Crystal & Space group & Case & Theory & Remark & Result \\
\hline
LaBa3O4 & P-1 & - & r²SCAN & - & electronic density of states near the Fermi level (within about 0.4 eV) 0.236 states/eV per atom \\
Ni8P & I4/mmm & substitutional platinum on the nickel site (next to 11 Ni and 1 P), on 1 of 24 sublattice sites & r2SCAN+rVV10 & - & electronic density of states near the Fermi level (within about 0.4 eV) 0.962 states/eV per atom; DOS spin polarization near EF -52.50 %; cell spin magnetic moment 12.06 Bohr magnetons; maximum spin magnetic moment on a single atom 0.657 Bohr magnetons \\
GaSc2YN & P4/mmm & - & rMS-RPBEl & - & electronic density of states near the Fermi level (within about 0.4 eV) 0.447 states/eV per atom \\
Ca2RhIr3Sn4 & C222 & As substituting for Sn (site 2 of 3), 1 in 12 & GGA-PBEsol & - & electronic density of states near the Fermi level (within about 0.4 eV) 0.490 states/eV per atom \\
PdZrAs & P31m & substitutional titanium on the zirconium site, on 1 of 9 sublattice sites & r²SCAN & - & electronic density of states near the Fermi level (within about 0.4 eV) 0.596 states/eV per atom \\
LaVN2 & P31 & - & HSE & - & electronic density of states near the Fermi level (within about 0.4 eV) 0.447 states/eV per atom \\
PtInF6 & C2/m & - & rVV10 & - & electronic density of states near the Fermi level (within about 0.4 eV) 0.340 states/eV per atom \\
GaZn3Ca2Ge4 & C222 & - & HSE & - & electronic density of states near the Fermi level (within about 0.4 eV) 0.179 states/eV per atom \\
PtHf6Se2 & P31m & substitutional phosphorus on the selenium site, on 1 of 12 sublattice sites & HSE & - & electronic density of states near the Fermi level (within about 0.4 eV) 0.417 states/eV per atom \\
γ2-Al8Mn5 & - & substitutional ruthenium on the aluminum site (next to 8 Al and 3 Mn), on 1 of 16 sublattice sites & DFT-LDA & doubtful & electronic density of states near the Fermi level (within about 0.4 eV) 0.855 states/eV per atom; DOS spin polarization near EF -16.66 %; cell spin magnetic moment 14.22 Bohr magnetons; maximum spin magnetic moment on a single atom 2.475 Bohr magnetons \\
Pd7W & I4/mmm & substitutional gold on the palladium site (next to 8 Pd and 4 W), on 1 of 28 sublattice sites & GGA-PBEsol & doubtful: it relaxed to a cell whose proportions differ from the given one's by over 8% & electronic density of states near the Fermi level (within about 0.4 eV) 0.856 states/eV per atom \\
SnV3 & P4/mmm & substitutional indium on the tin site, on 1 of 8 sublattice sites & HSEsol & - & electronic density of states near the Fermi level (within about 0.4 eV) 0.640 states/eV per atom \\
AlPd5Hf & P4/mmm & neutral antisite hafnium on the aluminum sublattice, calculated in a cell of 56 atoms & r²SCAN & - & electronic density of states near the Fermi level (within about 0.4 eV) 0.179 states/eV per atom \\
Ir2TaTi5 & P-4m2 & neutral antisite titanium on the tantalum sublattice, calculated in a cell of 32 atoms & r2SCAN+rVV10 & - & electronic density of states near the Fermi level (within about 0.4 eV) 1.122 states/eV per atom \\
Ga5IrZr & P4/mmm & neutral antisite iridium on the gallium sublattice (11-fold site), calculated in a cell of 28 atoms & GGA-PBEsol & - & electronic density of states near the Fermi level (within about 0.4 eV) 0.352 states/eV per atom \\
PdNb6Ta5 & Immm & - & r²SCAN & - & electronic density of states near the Fermi level (within about 0.4 eV) 0.975 states/eV per atom \\
Ge5SiC & Imm2 & In substituting for Ge (site 7 of 10), 5% In & DFT-LDA & - & electronic density of states near the Fermi level (within about 0.4 eV) 0.141 states/eV per atom \\
PrNi2Ge2 & I4/mmm & La substituting for Pr, 1 in 5 & SOGGA & doubtful & electronic density of states near the Fermi level (within about 0.4 eV) 1.628 states/eV per atom \\
ordered Ta7W0.5Mo0.5 & P4/mmm & neutral vacant tantalum site (site 2 of 5), calculated in a cell of 32 atoms & DFT-LDA & - & electronic density of states near the Fermi level (within about 0.4 eV) 1.153 states/eV per atom \\
Bi4Ti & C2/c & - & GGA-PBEsol & - & electronic density of states near the Fermi level (within about 0.4 eV) 0.777 states/eV per atom \\
VTeSe4 & C2/m & - & r²SCAN & - & electronic density of states near the Fermi level (within about 0.4 eV) 0.305 states/eV per atom; DOS spin polarization near EF 49.32 %; maximum spin magnetic moment on a single atom 1.596 Bohr magnetons \\
MoTiSi & Pnma & substitutional platinum on the molybdenum site, on 1 of 8 sublattice sites & GGA-PBEsol & - & electronic density of states near the Fermi level (within about 0.4 eV) 0.595 states/eV per atom \\
Y2Pt5Si2 & P4/mmm & neutral Si vacancy, 36-atom cell & HSE & - & electronic density of states near the Fermi level (within about 0.4 eV) 0.297 states/eV per atom \\
MoTi2S6 & - & two-dimensional (2D) nanosheet & r²SCAN & doubtful: the average over energy may be far from the value at the Fermi level itself, and can even change the other way & electronic density of states near the Fermi level (within about 0.4 eV) 0.589 states/eV per atom \\
Cu8AgNiPt2 & P2/m & neutral antisite nickel on the platinum sublattice, calculated in a cell of 24 atoms & GGA-PBEsol & - & electronic density of states near the Fermi level (within about 0.4 eV) 0.652 states/eV per atom \\
InAgYCa & F-43m & substitutional silicon on the indium site, on 1 of 8 sublattice sites & r²SCAN & - & electronic density of states near the Fermi level (within about 0.4 eV) 0.457 states/eV per atom \\
GaAl3Ni3 & R-3m & - & r²SCAN & - & electronic density of states near the Fermi level (within about 0.4 eV) 0.423 states/eV per atom \\
Zr4O & R-3 & - & HSE & - & electronic density of states near the Fermi level (within about 0.4 eV) 0.400 states/eV per atom \\
Mo3TiZr2N6 & P312 & substitutional oxygen on the nitrogen site, on 1 of 18 sublattice sites & GGA-PBEsol & - & electronic density of states near the Fermi level (within about 0.4 eV) 0.344 states/eV per atom \\
Al2Cu2NiIrTi2 & P-4m2 & substitutional zinc on the copper site (site 1 of 2), on 1 of 8 sublattice sites & GGA-PBEsol & - & electronic density of states near the Fermi level (within about 0.4 eV) 0.547 states/eV per atom \\
ordered Sn0.4Si0.1Ge0.5 & Cm & neutral antisite silicon on the tin sublattice (site 2 of 4), calculated in a cell of 30 atoms & optB88-vdW & - & electronic density of states near the Fermi level (within about 0.4 eV) 0.108 states/eV per atom \\
YNiP & P63/mmc & neutral P vacancy, 36-atom cell & HSE & - & electronic density of states near the Fermi level (within about 0.4 eV) 0.341 states/eV per atom \\